Simulation summary

Cu1 Ir1 Mo3 Ti3 in R3, rhombohedral; PBEsol; density of states within about 0.2 eV of the Fermi level: 0.771 states/eV per atom; shear modulus (Hill average): 96.36 GPa; Young's modulus (Hill average): 251.8 GPa; elastic constant C11: 339.7 GPa; elastic constant C12: 147.8 GPa; elastic constant C13: 166.3 GPa
NiRh5 in P-6m2; PBEsol+SOC; density of states within about 0.2 eV of the Fermi level: 1.765 states/eV per atom; largest spin moment on one atom: 0.550 μB; largest orbital moment on one atom, in size: 0.055 μB
Al1 Hf1 Sc2 in P4/mmm, tetragonal; r²SCAN+SOC; density of states within about 0.2 eV of the Fermi level: 0.833 states/eV per atom; mean Fermi velocity: 3.253 10⁵ m/s
Au2 Cu2 In1 in C2/m, monoclinic; rMS-RPBEl; density of states within about 0.2 eV of the Fermi level: 0.291 states/eV per atom
SrOsIrSe6 in P312; LDA; density of states within about 0.2 eV of the Fermi level: 0.547 states/eV per atom
RuAuO3 in Pmmm; BEEF-vdW; density of states within about 0.2 eV of the Fermi level: 0.424 states/eV per atom
Cd3 Nb1 in Pm3̄m, cubic, on the lattice of NbIr3; WC; density of states within about 0.2 eV of the Fermi level: 0.305 states/eV per atom; mean Fermi velocity: 5.959 10⁵ m/s
Sc1 Si2 in Cmcm, orthorhombic; HSE06; density of states within about 0.2 eV of the Fermi level: 0.302 states/eV per atom
Au1 Fe2 Ni3 in P4/mmm, tetragonal, on the lattice of Fe2Ni3Cu; rev-vdW-DF2; density of states within about 0.2 eV of the Fermi level: 0.725 states/eV per atom; spin polarisation near the Fermi level: -31.25 %; largest spin moment on one atom: 2.419 μB
Nb2CuGe in P4/mmm; LDA; density of states within about 0.2 eV of the Fermi level: 0.407 states/eV per atom; mean Fermi velocity: 5.410 10⁵ m/s
TiRhCuGa in F-43m, +2.4% biaxial strain in the (111) plane; r2SCAN; density of states within about 0.2 eV of the Fermi level: 0.760 states/eV per atom; mean Fermi velocity: 3.001 10⁵ m/s; energy relative to the unstrained cell: 14.88 meV/atom; mean in-plane stress, positive in tension: 6.897 GPa
WRu in P4/nmm; r2SCAN; density of states within about 0.2 eV of the Fermi level: 0.958 states/eV per atom
Au1 Sb1 Sr1 in P6̄m2, hexagonal; optB88-vdW; density of states within about 0.2 eV of the Fermi level: 0.068 states/eV per atom
La1 Pd2 Si1 in R3̄m, rhombohedral; TM; density of states within about 0.2 eV of the Fermi level: 0.542 states/eV per atom; mean Fermi velocity: 5.514 10⁵ m/s
Ru2 Si1 Ta1 in P4/mmm, tetragonal; rSCAN; density of states within about 0.2 eV of the Fermi level: 0.607 states/eV per atom; mean Fermi velocity: 4.776 10⁵ m/s
ordered Hf₀.₅Zr₀.₅SeTe in C2/m, monoclinic, -2.4% biaxial strain in the (100) plane; MS-PBEl; density of states within about 0.2 eV of the Fermi level: 0.173 states/eV per atom